Computed values

Q: What does HSEsol give for SrIn₂Se₄ (#70)?
A: The computed bandgap energy is 2.51 eV.

Q: What does hybrid DFT (HSE06) give for Sr₂LuPaO₆ (#14)?
A: The computed bandgap energy is 5.36 eV.

Q: What does DFT (r2SCAN) give for Sc₅Pd₄Si₆ (#71)?
A: The computed bandgap energy is 0.00 eV.

Q: What does G0W0 with spin-orbit coupling give for AgMgGaTe₃ (#8)?
A: The computed bandgap energy is 1.23 eV.

Task: estimate the DFT (r2SCAN) result for Ni2AlP (P21/c).
Answer: computed bandgap energy 0.00 eV

Measurements on GaS (P63/mmc) find a band gap of 2.5 eV.
Q: What does HSE06+D3 give for β-gallium monosulfide (#194)?
A: The computed bandgap energy is 2.18 eV.

Task: estimate the DD-r2SCANH with spin-orbit coupling result for LiMg₂GaSe₄ (#121).
Answer: computed bandgap energy 4.10 eV

Task: estimate the hybrid DFT (HSE06) result for ordered ZnTe₀.₈₇₅S₀.₁₂₅ (#216).
Answer: computed bandgap energy 1.62 eV

Q: What does hybrid DFT (HSE06) give for AgAl3As2Te2 (P-4m2)?
A: The computed bandgap energy is 1.55 eV.

Experimentally, MgSnO3 (phase not stated) has an optical gap of 3.38 eV (film, direct allowed, spray-deposited from 1:1 Mg:Sn solution, annealed at 500 C, Tauc plot).
Q: What does an optimally tuned hybrid with spin-orbit coupling give for MgSnO3 (R3c)?
A: The computed bandgap energy is 5.07 eV.

Task: estimate the DFT (r2SCAN) result for quartz-type gallium(III) arsenate.
Answer: computed bandgap energy 4.04 eV

Experimentally, SrBi2Nb2O9 (Cmc21) has a band gap of 3.43 eV (orthorhombic).
Q: What does hybrid DFT (HSE06) give for Aurivillius-phase strontium bismuth niobium oxide (#36)?
A: The computed bandgap energy is 3.77 eV.